[PBEsol] δ3-MoN: density of states within about 0.4 eV of the Fermi level = 0.409 states/eV per atom
[r²SCAN+rVV10] HfNb3N4 (Cm): density of states within about 0.4 eV of the Fermi level = 0.305 states/eV per atom
[GFN1-xTB (tight binding)] Ge5Si6C5 (Cm), at 12 GPa: density of states within about 0.4 eV of the Fermi level = 0.206 states/eV per atom
[optB88-vdW] Zr5Si3 (I4/mcm): density of states within about 0.4 eV of the Fermi level = 0.932 states/eV per atom
[r²SCAN+rVV10] NbW3Se4Te4 (Pm), under +4.5% shear between [010] and [100] (remark: doubtful): density of states within about 0.4 eV of the Fermi level = 0.301 states/eV per atom
[r²SCAN] WHfMo2S8 (P-6m2): density of states within about 0.4 eV of the Fermi level = 0.108 states/eV per atom
[PBEsol] AgFeMnO4 (Imma) (remark: not the ground state): density of states within about 0.4 eV of the Fermi level = 0.530 states/eV per atom, spin polarisation near the Fermi level = -12.64 %, largest spin moment on one atom = 3.470 μB
[PBEsol] Ta5VN6 (P-6), +1% uniaxial strain along [1-100]: density of states within about 0.4 eV of the Fermi level = 0.182 states/eV per atom, energy relative to the unstrained cell = 1.390 meV/atom, uniaxial stress, positive in tension = 4.246 GPa
[LDA] CoNi3Si2 (P21/m), +3.6% biaxial strain in the (001) plane: density of states within about 0.4 eV of the Fermi level = 0.532 states/eV per atom, energy relative to the unstrained cell = 28.00 meV/atom, mean in-plane stress, positive in tension = 11.27 GPa
[PBE] Fe (I4/mmm), +1% equibiaxial strain in (001): density of states within about 0.4 eV of the Fermi level = 1.350 states/eV per atom, largest spin moment on one atom = 1.585 μB, energy relative to the unstrained cell = 3.035 meV/atom, mean in-plane stress, positive in tension = 4.591 GPa [observed: unstrained Fe (γ (fcc)): ordered moment 0.7 μB (for Fe, precipitates in fcc copper, 1.5-4.6 K, neutron diffraction)]
[PBEsol] GaSb (Pmmn), on the lattice of AlSb: density of states within about 0.4 eV of the Fermi level = 0.480 states/eV per atom
[PBEsol] SrRuO3 (Pnma), -2.4% biaxial strain in the (100) plane: density of states within about 0.4 eV of the Fermi level = 0.792 states/eV per atom, energy relative to the unstrained cell = 9.569 meV/atom, mean in-plane stress, positive in tension = -5.260 GPa
[vdW-DF2] NbSn2 (Fddd), uniaxial strain ∥ [001]: -1.2%: density of states within about 0.4 eV of the Fermi level = 0.523 states/eV per atom
[LDA] WNb3S8 (P-6m2), ε_biax = +2% in the (0001) plane, all other strains zero (remark: doubtful): density of states within about 0.4 eV of the Fermi level = 0.529 states/eV per atom
[PBE+D3(BJ)] Zr4SSe6Te (P3m1), -0.5% equibiaxial strain in (0001): density of states within about 0.4 eV of the Fermi level = 0.184 states/eV per atom, energy relative to the unstrained cell = 0.451 meV/atom, mean in-plane stress, positive in tension = -0.627 GPa
[SCAN] TiSiC2 (P3m1), on the lattice of TaSiC2: density of states within about 0.4 eV of the Fermi level = 0.434 states/eV per atom